First-principles data

A nearest-neighbor V_Si–P_Si pair in ZrSiO4 [I41/amd, no. 141] (charge 0, Cs symmetry, local vibrational mode: the 2nd highest of 2) was studied in HSE06 at r2SCAN's lattice (remark: its lab check passed, but had no case like this; may lie within the host's longitudinal optical band), where its wave number within the harmonic approximation equals 1129 cm⁻¹. HNMe2 adsorbed on AlN(0001), with OH on three in four of the top Al atoms and H2O on the rest (1.00 intact molecules per nm²) was studied in HSE06-D3//r2SCAN+rVV10 (remark: not checked against measurements; the slab has an unscreened polarization field; the surface is metastable, as it has a lower form; at best metastable, as a reacted form is lower in r2SCAN+rVV10), where its ΔE_ads (negative means binding) equals -0.64 eV. A nearest-neighbor V_Y–N_O pair in cubic Y2O3 (charge +1, C1 symmetry, atom: the defect's N, with 2 O and 2 Y as neighbours) was studied in r2SCAN meta-GGA (remark: the defect has a further local mode, which wasn't calculated), where its Einstein wavenumber ν̃_E in the stiffest direction with the remaining atoms held fixed equals 832 cm⁻¹, its single-atom vibrational frequency along the axis of intermediate stiffness with all other atoms frozen equals 671 cm⁻¹ and its ν̃_E (softest axis, all other atoms fixed) equals 206 cm⁻¹. Within r2SCAN meta-GGA, substitutional Au on the Ge site at the 30° Shockley partial dislocation in Ge [Fd-3m, no. 227] (Burgers vector 1/6⟨112⟩, line along ⟨110⟩, glide plane (111), core structure: glide set, with its core atoms paired along the line, one defect per 16.1 Å of line) (remark: this method missed its lab check in Si) is found to have a defect–dislocation interaction energy at defect charge q = -1, with attraction counted as positive of 1.32 eV. Within r2SCAN meta-GGA, an additional Cl atom in a-W64B20N16 (in one cell, at the most stable site, with nearby atoms W 2.43, W 2.43, W 2.44, W 2.54, N 2.72, N 2.76, W 2.84 Å away, without zero-point energy) (remark: not checked against measurements; a most stable site has a host atom moved to another place, and a lower one may have been missed; a learned potential made the glass) is found to have a dissolution energy per atom from gaseous Cl2 at the most stable site of 1.24 eV. Within r2SCAN meta-GGA, an ordinary As-As bond with 2 additional fluorine atoms close to the interface between an Al2O3 overlayer and As-terminated GaAs(001) (1.0 Å inside the GaAs from interface 1, where its top As-terminated (001) surface meets Al2O3) (remark: one site in one model; one charge is only metastable; the passivant doesn't stay bonded at the defect; the defect moves or rebonds away from this site; the same calculation in HSE06 missed its lab check) is found to have a trap energy ET − EV for the 0/-2 transition, with respect to the GaAs valence band of -0.91 eV and a trap energy ET − EV for the -1/-2 transition, with respect to the GaAs valence band of -2.06 eV. Within RPBE//r2SCAN+rVV10, the reaction N-H* + Si2H6 → N-SiH2(SiH3)* + H2 (first ligand exchange) on β-Si3N4(0001) with 6.0 NH2 and 6.0 NH per nm² (1.50 nm² cell) (remark: r2SCAN+rVV10 missed its lab check on barriers) is found to have an activation energy Ea measured from the adsorbed state of 1.37 eV, a relative energy of the TS (separated reactants = 0) of 1.81 eV, an Ea,rev (from adsorbed products) of 1.92 eV and an overall energy barrier including desorption (largest rise from any state to a subsequent one) of 1.81 eV. Within DFT (PBEsol), a single Y adatom on Rh(100) (remark: the same calculation in r2SCAN+rVV10 missed its lab check on barriers) is found to have a hopping barrier along the easiest diffusion direction of 0.522 eV. the gas-phase dissociative electron attachment e⁻ + TiCl4(thf) → TiCl3(thf)⁻ + Cl (thf: tetrahydrofuran) was studied in PBE0-D3(BJ)//ωB97X-D3(BJ) (remark: not checked against measurements), where its thermochemical threshold at 0 K equals 1.77 eV. Within rev-vdW-DF2, the band of the symmetric N-C stretch of CH3 bonded to N (4 modes per cell) at the reacting site after the step Hf(NMe2)4 → Hf(NMe2)3* + NMe2* on adsorbate-free Ir(111) (1.0 nm² surface cell) (remark: such values missed their lab check in r2SCAN+rVV10; the product may have lower forms) is found to have an intensity-weighted band center in the harmonic approximation of 935 cm⁻¹. Si(111), with one H on each top Si atom, after adsorbing 1.7 HCl per nm² (1.15 nm² cell) was studied in r2SCAN+rVV10 (remark: a rebuilt layer, which a real surface needn't reach; this method missed its lab check on level shifts), where its change in vacuum level on surface modification, aligned to the potential in the slab interior equals 0.27 eV. The band of the symmetric Al-O stretch of OH bonded to two Al (one mode per cell) at the reacting site after the step O-H* + (O)2HfCl2* → (O)3HfCl* + HCl (earlier: HfCl4 binds at O-H and loses Cl as HCl, then the grafted group loses Cl as HCl to another O-H) on OH-terminated α-Al2O3(0001) with 15.3 bridging OH nm⁻² (1.4 nm² surface cell) was studied in DFT (PBEsol) (remark: the product may have lower forms), where its mean length of the bonds involved in the stretch equals 1.827 Å. Within HSE06 hybrid DFT, Al on Si's site next to S on O's site in α-quartz SiO2 [P3221] (in its lowest form at each charge) (remark: not checked against measurements) is found to have a (1−/0) CTL above the VBM of 2.95 eV, a pressure coefficient of the (0/-1) transition level relative to the valence band maximum of 49 meV/GPa and a rate of change with pressure of EC − ET for the (0/-1) level of 56 meV/GPa. A surface Zn atom (bonded to 3 O, and to S of the adsorbate; 0.2 Å above the adsorbate-free surface's top heavy atom) beside reacted EtSH (split into C2H5S (on Zn) and H (on O)) on pristine wurtzite ZnO(10-10) (θ = 0.75 nm⁻²) was studied in HSE06 ΔSCF on r2SCAN+rVV10 geometries (remark: its lab check passed, but had no case like this; its calibration, in a metal, may not carry over; other products may be lower), where its Zn 2p3/2 binding energy (referenced to the vacuum level of the adsorbate-free surface, calibrated to one measured line) equals 1026.00 eV. Si diffusion along the symmetric tilt grain boundary of hcp Ru with boundary plane (11-21) and tilt axis [1-100] was studied in r2SCAN meta-GGA (remark: this method missed its lab check), where its segregation energy relative to the most stable site in bulk Ru (negative = favourable) equals -0.75 eV. Within r2SCAN on HSE06 geometries, a nearest-neighbor Mg_Hf–La_Hf pair in HfZrO4 [Pc, no. 7] (polar orthorhombic phase, Hf and Zr in alternate (001) planes, charge 0, spin 1/2, about C1 symmetry, nucleus: O with 2 Hf at 2.08 to 2.14 Å, 1 O at 2.15 Å and 1 Zr at 2.22 Å, 2.15 Å from the atom with the most spin) (remark: a lower, rearranged state exists; in a test radical the isotropic part was over 25% off the all-electron value) is found to have a ¹⁷O A_iso of -77.2 MHz and an axial component of the ¹⁷O hyperfine tensor, (A∥ − A_iso)/2 of -59.8 MHz. A nearest-neighbor Ga_Si–Ga_Si pair in zincblende SiGe (ordered alloy phase, net charge -1, electron spin 1/2, defect symmetry ≈ C2v) was studied in r2SCAN on HSE06 geometries (remark: the cell is far too small for this state), where its summed spin population Σρ(Ga) equals 0.08 electrons, its summed spin population Σρ(Ge) equals 0.56 electrons and its summed spin population Σρ(Si) equals 0.36 electrons. subsurface interstitial B under the Ni-terminated δ-Ni2Si(100) surface (axes b < a < c, 1.9 B atoms/nm², most stable site 2.15 to 4.3 Å deep) was studied in BEEF-vdW on rescaled rev-vdW-DF2 geometries (remark: the same calculation in rev-vdW-DF2 missed its lab check on pure metals; a host atom moved far off its site; metastable, as a structure with a displaced host atom lies lower), where its energy difference ΔE with respect to B at the surface adsorption site equals 1.02 eV. Within harmonic transition-state theory on RPBE//rev-vdW-DF2, bond scission in adsorbed SiCl3F yielding SiCl2F* + Cl* on the Si/Ti-terminated (131) plane of the C54 polymorph of TiSi2 (Miller indices for a < b < c) is found to have a log₁₀(k_−1/s⁻¹), reverse step, per site with θ = 1 for each reacting adsorbate, T = 300 °C of -9.2 and a log10 of the reactive sticking coefficient at 300 °C of -8.3. Within transition-state theory with Eckart tunneling on ωB97M-V//ωB97X-D3(BJ), the gas-phase protolysis Ga(CH3)3 + CH3C(O)OH → Ga(CH3C(O)O)(CH3)2 + CH4 (remark: this method missed its lab check on rates; overstated, as the saddle lies below the reactants) is found to have a base-10 logarithm of the high-pressure-limit probability of reaction per collision at 100 °C of -2.0, a base-10 logarithm of the high-pressure-limit probability of reaction per collision at 200 °C of -2.7, a base-10 logarithm of the high-pressure-limit probability of reaction per collision at 300 °C of -3.2 and a base-10 logarithm of the high-pressure-limit probability of reaction per collision at 400 °C of -3.4. Within HSE06 on r2SCAN geometries, an O atom (neighbours In at 2.06 Å (which has 6 O), In at 2.18 Å (6 O), In at 2.24 Å (6 O), In at 2.48 Å (5 O); 2.58 Å from the defect) at an O vacancy holding one H (charge +1; as H on metal; the missing O was bonded to 2 In and 1 Ga; nearest metals Ga at 1.9 Å, In at 2.1 Å, In at 2.7 Å, In at 3.3 Å and In at 3.5 Å) in amorphous In-Ga mixed oxide with a molar In-to-Ga ratio of 2:1 (remark: such values missed their lab check; a learned potential made the glass) is found to have a C_Q (e²qQ/h) of ¹⁷O of -3.41 MHz and an asymmetry ηQ of the quadrupole coupling tensor of 0.49. Sb diffusing by the vacancy mechanism in IrAl [Pm-3m, no. 221] (substitutional on the Ir site, paired with V_Ir) was studied in r2SCAN meta-GGA (remark: not checked against measurements; the ideal crystal is unstable in this method; an upper bound; activation energies built on it missed their lab check), where its migration barrier in all three dimensions equals 4.25 eV and its highest transition-state energy among the impurity hops, referenced to the ground-state impurity–vacancy complex equals 1.13 eV. a 6-layer stack of BN in Ab Bc Ab Ca Bc Ca stacking (stacking notation starts at the bottom, capitals mark anions) was studied in r2SCAN+rVV10 (remark: not checked against measurements), where its change in average atomic-site electrostatic potential from layer 4 to layer 5 (numbered from the bottom up) equals -123.2 mV, its areal density of electrons transferred upward from layer 4 to layer 5 equals 3.27 ×10¹² cm⁻², its change in average atomic-site electrostatic potential from layer 5 to layer 6 (numbered from the bottom up) equals 90.3 mV and its areal density of electrons transferred upward from layer 5 to layer 6 equals -2.99 ×10¹² cm⁻². An H atom (neighbours Ga at 1.62 Å (which has 3 O), In at 2.25 Å (5 O); nearest O at 2.54 and 2.78 Å) at an O vacancy holding one H (charge +1; as H on metal; the missing O was bonded to 1 In and 2 Ga; nearest metals Ga at 1.8 Å, In at 2.2 Å, Ga at 2.5 Å, Ga at 3.4 Å and Ga at 3.8 Å) in amorphous mixed oxide of indium, gallium and zinc in the atomic proportions 2:3:1 was studied in LAK on r2SCAN geometries (remark: such values missed their lab check, which had only other elements; a learned potential made the glass), where its ²H QCC (C_Q) equals 0.072 MHz and its asymmetry ηQ of the quadrupole coupling tensor equals 0.20.